Simulation summary

Task: estimate the LDA result for a sheet of Li2HOCl [P4mm] (2 layers) (remark: doubtful).
Answer: IP 8.70 eV

When ZnSe (F-43m) is measured, the ionisation energy is 6.82 eV (vacuum-cleaved surface).
Q: What does r2SCAN give for the (100) face of ZnSe (zinc selenide) [Pmmn, No. 59] (4.0 Å thin film)?
A: The IP is 6.33 eV.

Q: What does PBEsol give for the ordered Ga₀.₈Al₀.₂Sb(100) surface [I4̄, No. 82] (4.8 Å thin film)?
A: The IP is 4.53 eV.

Q: What does HSE06 give for the (001) surface of LuBiO4 [P2/c] (10.8 Å film)?
A: The IP is 8.37 eV.

Q: What does rev-vdW-DF2 give for the ordered K₀.₅Li₀.₅CuCl₂(001) surface [I222, No. 23] (4.0 Å thin film) (remark: doubtful: the result may owe much to the strain of another method's geometry)?
A: The IP is 5.54 eV.

Q: What does r2SCAN+rVV10 give for Bi substituting for Se in a sheet of Si2Se (1 in 16) (remark: doubtful)?
A: The IP is 4.79 eV.

Q: What does vdW-DF-cx give for a freestanding sheet of CdBr₂ (cadmium bromide) [P6₃mc, No. 186] (2L)?
A: The IP is 7.31 eV.

Q: What does rev-vdW-DF2 give for a freestanding sheet of C₂N₂H₅Cl [Cmc2₁, No. 36] (2L) (remark: doubtful)?
A: The IP is 7.37 eV.